Computed values

Compound  Symmetry  Theory  Result
orthorhombic Co$_2$CdIn$_5$ (100) surface  #66  r2SCAN  surface energy σ 0.8 J/m2
monoclinic RbPbTiTaS$_6$  #11  r2SCAN  crystallographic density D$_x$ 5.03 g/cm³; decomposition energy (negative if stable) 19 meV/atom; cohesive energy per atom 4.63 eV/atom
cubic RuTeSe  #198  HSE06  calculated E$_{gap}$ 1.3 eV
hexagonal Ga$_2$TeSe  #186  r2SCAN+D4  average volume per atom 28 A^3/atom
orthorhombic LaCrS$_3$  #62  r2SCAN  interband spacing to the next-higher band at the electron band edge 0.47 eV; minimum energy spacing between the highest and second-highest valence bands near the band edge 0.00 eV; m$_h$* along the lightest direction 0.41 mₑ; hole effective mass in the heaviest direction 2.96 mₑ; absolute VBM offset between spin channels 0.00 eV; splitting between the top two valence bands at the VBM 0.08 eV
rhombohedral NaTaO$_3$  #167  r2SCANh  magnetic moment 0.0 μB per atom
Ge2As2S7  P21/c  HSE06  calculated direct gap E$_g$^dir 3.15 eV
orthorhombic Li$_2$MgTiO$_4$  #31  r2SCAN  average volume per atom 11 A^3/atom
monoclinic AgAuAs$_2$Te$_2$  #5  phonons at Γ and the response to a field (r2SCAN+rVV10)  total (electronic + ionic) dielectric constant passed to AMSET 26.4; effective polar-mode energy E$_{po}$ 12 meV
Ag2CdGeS4  Pna21  strained cells' levels (r2SCAN, without spin-orbit coupling)  deformation potential constant for holes 2.4 eV
orthorhombic CsBaP  #60  r2SCAN+rVV10  r2SCAN phonon thermal conductivity in the a direction at 300 K from Boltzmann transport theory 0.58 W/(m K); lattice thermal conductivity along the b axis at 300 K (BTE, r2SCAN) 0.69 W/(m K); lattice contribution to the c-axis thermal conductivity at 300 K from Boltzmann transport theory at the r2SCAN level 0.71 W/(m K); mean free path above which phonons carry half of the heat at 300 K (Boltzmann transport, r²SCAN) 31.3 nm; average LTC at 300 K excluding isotope scattering, from r2SCAN Boltzmann transport calculations 0.66 W/(m K); proportion of heat-carrying phonon scattering due to four-phonon interactions in an r2SCAN BTE calculation at 300 K 14.1 %
α-PbO$_2$  -  HSE06  magnetic moment 0.0 μB per atom